According to DFT-PBEsol, BaCa4O5 in C2/m has a formation energy from the elements of -2.89 eV atom⁻¹.

At the SevenNet-0 (machine-learned potential) level, Cu5Pb in R32, #155 shows a formation energy from the elements of 0.21 eV atom⁻¹.

At the DFT (LDA) level, In3PSb2 in P3m1, #156 shows a formation energy from the elements of -0.10 eV atom⁻¹.

At the DFT-r2SCAN level, RbCaAuS2 in Cmme shows a formation energy from the elements of -1.42 eV atom⁻¹.

According to DFT-r2SCAN, Al3InN3Sb in Pm, #6 has a formation energy from the elements of -0.64 eV atom⁻¹.

At the DFT-PBEsol level, Sc2InYN4 in P4mm shows a formation energy from the elements of -1.43 eV atom⁻¹.

At the DFT-PBEsol level, Hg2Mg4S3Se2Te in C2, #5 shows a formation energy from the elements of -0.86 eV atom⁻¹.

At the AM05 level, C3HfNbTi in Imm2, #44 shows a formation energy from the elements of -0.81 eV atom⁻¹.

According to DFT (LDA), Al2MgSe4 in P-42m, #111 has a formation energy from the elements of -0.95 eV atom⁻¹.

According to DFT-r2SCAN, B6TaTi2 in P6/mmm, #191 has a formation energy from the elements of -1.01 eV atom⁻¹.

According to DFT-HSE06, CHfMo3N3 in P4mm, #99 (remark: doubtful: it includes the strain energy of another functional's geometry) has a formation energy from the elements of -0.38 eV atom⁻¹.

At the DFT-HSE06 level, Mg2SiGeSb4 in I-4 shows a formation energy from the elements of -0.12 eV atom⁻¹.

According to DFT-r2SCAN, Mg2SnSiP4 in I-4 has a formation energy from the elements of -0.46 eV atom⁻¹.

According to DFT-PBEsol, Pd3Rh2 in I4/mmm, #139 has a formation energy from the elements of 0.09 eV atom⁻¹.

According to LAK, Mg2SrZn2 in C2/m, #12 (remark: doubtful: it includes the strain energy of another functional's geometry) has a formation energy from the elements of -0.11 eV atom⁻¹.

According to DFT-r2SCAN, TaTiFe4 in F-43m (remark: doubtful) has a formation energy from the elements of -0.15 eV atom⁻¹.

At the PET-OMAD-S (machine-learned potential) level, LaRu2Zn2C in P4/mmm shows a formation energy from the elements of -0.28 eV atom⁻¹.

According to PET-OMAD-S (machine-learned potential), BiInS6Sb2 in Imm2, #44 has a formation energy from the elements of -0.12 eV atom⁻¹.

At the MS-B86bl level, GaHf2Nb in P4/mmm, #123 shows a formation energy from the elements of -0.28 eV atom⁻¹.

At the DFT-PBEsol level, As5Ga4In in R3m, #160 shows a formation energy from the elements of -0.27 eV atom⁻¹.

At the MACE-MPA-0 (machine-learned potential) level, PdPtRuTi in Pmmm, #47 shows a formation energy from the elements of -0.58 eV atom⁻¹.

According to rev-vdW-DF2, HfRh6Ti in P4/mmm, #123 (remark: doubtful: it includes the strain energy of another functional's geometry) has a formation energy from the elements of -0.67 eV atom⁻¹.

According to PET-OMAD-S (machine-learned potential), S4TiZr in P-1, #2 has a formation energy from the elements of -1.40 eV atom⁻¹.

According to DFT-r2SCAN, CMo2N2Zr in Imm2, #44 has a formation energy from the elements of -0.67 eV atom⁻¹.